Calculated properties

## Co₃Ni₅B₄ (Amm2)
PET-OMat-S (machine-learned potential) results
lowest optical phonon at the zone centre (negative if imaginary): 135.6 cm⁻¹

## ordered Sn₀.₅Ge₀.₅N (R3m)
DFT (PBE) results
lowest optical phonon at the zone centre (negative if imaginary): 90.16 cm⁻¹
mean electronic relative permittivity: 7.813
long-wavelength refractive index (mean over directions): 2.795

## CoAl₃ (Pm3̄m), under uniaxial strain of -3% in the [111] direction
DFT (PBE) results
lowest optical phonon at the zone centre (negative if imaginary): 123.7 cm⁻¹

## Fe₃AlSi (Pm3̄m)
DFT (PBEsol) results
lowest optical phonon at the zone centre (negative if imaginary): -108.2 cm⁻¹

## Na₂Te (Fm3̄m), under uniaxial strain of +2.4% in the [111] direction
PW91 results
lowest optical phonon at the zone centre (negative if imaginary): 121.1 cm⁻¹
mean electronic relative permittivity: 4.279

## hawleyite (CdS), (001)-plane biaxial strain: +3%, cell clamped out of plane
DFT (PBE) results
lowest optical phonon at the zone centre (negative if imaginary): 190.0 cm⁻¹

## Hg₂Cd₄Se₃Te₃ (P3m1)
DFT (PBEsol) results
lowest optical phonon at the zone centre (negative if imaginary): 18.00 cm⁻¹

## CaC2-type BaO₂, under uniaxial strain of +1% in the [100] direction
DFT (PBEsol) results
lowest optical phonon at the zone centre (negative if imaginary): 153.0 cm⁻¹
mean electronic relative permittivity: 3.670
long-wavelength refractive index (mean over directions): 1.916
expt.: unstrained BaO2 (I4/mmm): refractive index 1.775 (at 589 nm, middle principal value)

## Sr₂NbTiO₆ (I4/m)
DFT (PBE) results
lowest optical phonon at the zone centre (negative if imaginary): 27.58 cm⁻¹

## ScBN₂ (P6̄m2)
rev-vdW-DF2 results
lowest optical phonon at the zone centre (negative if imaginary): -448.4 cm⁻¹

## ordered Si₁.₅Ge₀.₅C (I4̄m2)
DFT-LDA results
lowest optical phonon at the zone centre (negative if imaginary): 158.6 cm⁻¹

## LaCu₂Si₂ (I4/mmm)
DFT (PBE) results
lowest optical phonon at the zone centre (negative if imaginary): 94.03 cm⁻¹

## Bi2SSeTe, sheet, +1.5% biaxial strain in its plane
PET-OMat-S (machine-learned potential) results
lowest optical phonon at the zone centre (negative if imaginary): 38.16 cm⁻¹

## ordered Cd₀.₅Hg₀.₅Se (R3m)
Stillinger-Weber (force field) results
lowest optical phonon at the zone centre (negative if imaginary): 58.80 cm⁻¹

## ordered W₀.₅Mo₀.₅SSe (Pm)
SevenNet-l3i5+D3(BJ) (machine-learned potential) results
lowest optical phonon at the zone centre (negative if imaginary): 98.96 cm⁻¹

## RuAl2 (Fddd), +2% uniaxial strain along [100]
AM05 results
lowest optical phonon at the zone centre (negative if imaginary): 121.6 cm⁻¹

## Pb2HfTiO6 (R3m)
BLYP results
lowest optical phonon at the zone centre (negative if imaginary): -46.76 cm⁻¹
mean electronic relative permittivity: 6.325

## Si₃Sb₄ (I4̄3d)
DFT (PBE) results
lowest optical phonon at the zone centre (negative if imaginary): 38.37 cm⁻¹

## ordered Mg₀.₅Zn₀.₅O (P3m1), +1.5% (0001) biaxial strain
DFT (PBEsol) results
lowest optical phonon at the zone centre (negative if imaginary): 134.7 cm⁻¹
mean electronic relative permittivity: 3.844

## CoNiSi₂P₂ (R3m)
MACE-MPA-0 (machine-learned potential) results
lowest optical phonon at the zone centre (negative if imaginary): 74.03 cm⁻¹

## CaF2 (Fm-3m), +1% uniaxial strain along [001]
PBE+D3(BJ) results
lowest optical phonon at the zone centre (negative if imaginary): 242.5 cm⁻¹

## ordered Ta₀.₅Nb₀.₅P (P6̄m2)
PET-MAD-S 1.6 (machine-learned potential) results
lowest optical phonon at the zone centre (negative if imaginary): 173.3 cm⁻¹

## pyrite-type RuS₂ (Pa3̄)
SevenNet-l3i5 (machine-learned potential) results
lowest optical phonon at the zone centre (negative if imaginary): 125.4 cm⁻¹

## Hg₂AsBr (P3m1), in the unit cell of Cd₂AsBr
DFT (PBEsol) results
lowest optical phonon at the zone centre (negative if imaginary): 17.80 cm⁻¹

## β-Si₃N₄, under uniaxial strain of -2% in the [11̄00] direction
GFN1-xTB (tight binding) results
lowest optical phonon at the zone centre (negative if imaginary): 140.7 cm⁻¹

## Li₂Be₂CTe (P4mm)
PET-OMat-S (machine-learned potential) results
remark: doubtful: it relaxed to a cell whose proportions differ from the given one's by over 8%
lowest optical phonon at the zone centre (negative if imaginary): 116.2 cm⁻¹

## In3PAs2 (I-4m2)
DFT (PBE) results
lowest optical phonon at the zone centre (negative if imaginary): 49.61 cm⁻¹

## ordered Ba₀.₅Sr₀.₅GeS₃ (P6̄m2)
MACE-MPA-0 (machine-learned potential) results
lowest optical phonon at the zone centre (negative if imaginary): -55.54 cm⁻¹

## GaAlO3 (R32), at 5 GPa
PET-OMAD-S (machine-learned potential) results
lowest optical phonon at the zone centre (negative if imaginary): 196.9 cm⁻¹

## orthorhombic ZnSiN₂ (Pna2₁), under uniaxial strain of +1.5% in the [100] direction
DFT (PBEsol) results
lowest optical phonon at the zone centre (negative if imaginary): 140.3 cm⁻¹
mean electronic relative permittivity: 5.173
long-wavelength refractive index (mean over directions): 2.274
expt.: ZnSiN2 (Pna21): refractive index 2.179 (film, at 676.4 nm, in the basal plane, TE min guided mode, assumed to be n_x)

## ordered Rb₀.₅K₀.₅MgF₃ (Fm3̄m)
SevenNet-l3i5 (machine-learned potential) results
lowest optical phonon at the zone centre (negative if imaginary): 107.3 cm⁻¹

## CsAlSiO₄ (P6₃)
SevenNet-l3i5 (machine-learned potential) results
lowest optical phonon at the zone centre (negative if imaginary): 63.82 cm⁻¹